Calculated properties

* tin monoxide, nanosheet, uniaxial strain εxx = -3%, x ∥ shortest lattice vector: DFT-PBEsol hole mass (harmonic mean over directions) 2.818 m_e, energy relative to the unstrained cell -0.512 meV/atom, uniaxial stress, positive in tension 0.131 N/m
* BaSrTi2O6 in Cm, -0.8% biaxial strain in the (010) plane: DFT-PBEsol hole mass (harmonic mean over directions) 1.152 m_e, energy relative to the unstrained cell 1.669 meV/atom, mean in-plane stress, positive in tension -2.492 GPa